Calculated properties

Calculations on the band of the O-H stretch of OH bonded to Hf (one mode per cell) at the reacting site before the step OH* + CF3COOH → O2CCF3* + H2O on OH-covered monoclinic HfO₂(-111) (2.3 terminal OH nm⁻², 2.3 bridging OH nm⁻²) (computational cell 1.3 nm² in area) with rev-vdW-DF2 yield a mean internuclear distance r of the bonds taking part in the stretch of 0.972 Å.

Calculations on an In atom (neighbours O at 2.12, 2.12, 2.18, 2.19 and 2.23 Å; nearest metal Ga at 3.30 Å; 5.07 Å from the defect) at an O vacancy (charge +1; the missing O was bonded to 4 In; nearest metals In at 2.0 Å, In at 2.2 Å, In at 2.3 Å, In at 3.0 Å and Ga at 3.2 Å) in indium gallium oxide (amorphous, 3 In per 1 Ga) with HSE06 on r²SCAN geometries (remark: not checked against measurements; a learned potential made the glass; it may ionize in a larger cell; this method's Ga and In couplings were 30 to 70% too small in two measured radicals; the isotropic part lacks core polarization; this form is never the stable one in HSE06) yield an isotropic hyperfine constant A_iso of ¹¹⁵In of 138 MHz, a principal value of A(¹¹⁵In) with the smallest magnitude of 138 MHz, an intermediate-magnitude principal value of the ¹¹⁵In hyperfine tensor of 138 MHz and a largest-magnitude eigenvalue of the In-115 hyperfine matrix of 139 MHz.

Calculations on a free-standing (-111) film of 5 cation layers cut from monoclinic (P21/c) Hf0.5Zr0.5O2 (Hf and Zr in alternate planes, with 6 H2O taken up on each face per 44 Å² cell) with PBEsol on r²SCAN+rVV10 geometries (remark: not checked against measurements; some molecules are loosely bound and turn easily; sensitive to the arrangement of H) yield a vacuum-level difference ΔE_vac between the two sides (absolute value) of 0.03 eV.

Calculations on Os_W at the 1/2⟨111⟩ edge dislocation in W (Im-3m, No. 229) (b = 1/2⟨111⟩, ξ ∥ ⟨112⟩, (110) glide plane, defect repeated periodically every 7.7 Å along the line) with DFT-PBEsol yield a bulk value of the shortest Os bond length of 2.74 Å and a Löwdin partial charge of Os in bulk material of 0.26 e.

Calculations on Rh(cyclo[C(CH₂)CHCHCHCH])(ads) on rhodium (111) with rev-vdW-DF2 yield a total net Bader charge summed over the adsorbate atoms of -0.14 e, an adsorption-induced work function change at a coverage of one adsorbate per 1.01 nm² of -1.14 eV and a highest-frequency harmonic mode of the adsorbate of 3089 cm⁻¹.

Calculations on the gas-phase EI fragmentation pathway TaO₂(OH) + e⁻ → [TaO₂]⁺ + OH + 2e⁻ with PBE0-D3(BJ)//ωB97X-D3(BJ) (remark: not checked against measurements) yield a minimum energy thermochemically required for the reaction at 0 K of 13.52 eV.

Calculations on an In atom (bonded to 4 O; to 5 O without the defect; 2.67 Å from the defect) at an O vacancy holding one H (charge +1; as H on metal; the missing O was bonded to 2 In and 1 Ga; nearest metals Ga at 2.0 Å, In at 2.4 Å, In at 2.7 Å, In at 3.1 Å and In at 3.3 Å) in amorphous mixed oxide of indium, gallium and zinc in the atomic proportions 10:1:1 with DFT (r2SCAN) (remark: such values missed their lab check, which had only other elements; a learned potential made the glass) yield a ¹¹⁵In NQCC (C_Q) of -232 MHz and a quadrupolar asymmetry parameter ηQ of 0.88.

Calculations on the reaction [C8H10N]* + Ru(EtCp)2 → EtCp* + [C8H10N]Ru(EtCp)* (Ru(EtCp)2 = bis(ethylcyclopentadienyl)ruthenium) at a full inhibitor layer of N,N-dimethylaniline (bound by PhNMe2 → C8H10N* + ½ H2; 1.9 per nm²) on bare Ru(0001) surface (1.57 nm² of surface per supercell) with optB88-vdW//r²SCAN+rVV10 (remark: not checked against measurements; a structure isn't fully relaxed; from a constrained structure, not a true saddle) yield a ΔETS (vs. separated reactants) of 5.79 eV and a transition-state energy relative to the adsorbed state of 6.77 eV.

With DFT (r2SCAN), we obtain for Ru2B3 (P63/mmc) (remark: not checked against measurements) an AFS (sum of spin-up and spin-down) of 20.7 Å⁻², a mean Fermi velocity vF of 7.26 ×10⁵ m/s and a density of states at the Fermi level of 0.186 states/(eV atom).

Calculations on oxygen vacancy in TaN(001)/amorphous HfO₂/TaN(001) capacitor stack with 4.8 nm⁻² of additional oxygen (3.8 angstrom from the electrode's outer atomic plane at interface no. 2, inside non-crystalline HfO₂, bonding partners 3 Hf, 8.0×10¹³ per square centimetre) with LAK (remark: one site in one model; includes a wider rearrangement of the stack; not checked against measurements) yield an E^f at EF of the metal electrode, vs. O₂ molecules of 5.00 eV, an O scavenging energy with this site's O substituting at an already empty N site in the electrode (negative = energy gain) of 3.37 eV and an energy to move O from this site to the nearer interface (negative if favorable) of 2.11 eV.

Calculations on polar orthorhombic (Pca21) Hf0.5Zr0.5O2 with Y on 6.25% of the cation sites and Ta on 6.25% of the cation sites ((001) film at 0% biaxial strain, one quasi-random Hf14Zr14Y2Ta2O64 cell, single domain, axis 1 the long one and 3 along the polarization as counted from fluorite) with r²SCAN+rVV10 (remark: not checked against measurements) yield an elastic tensor component C44 of 90 GPa, an elastic tensor component C55 of 91 GPa and an elastic tensor component C66 of 130 GPa.

Calculations on the ligand transfer F* + Hhfac → hfac* + HF, which hands hfac to a top Al atom (originally bonded to 5 F) on fivefold-coordinated site on the α-AlF₃ (01-12) surface (periodic surface cell, 1.92 nm² in area) with r²SCAN+rVV10 (remark: not checked against measurements) yield an E_ads of the reactant prior to reaction (more negative = stronger binding) of -1.89 eV and an energy of the separated products relative to the separated reactants of -1.24 eV.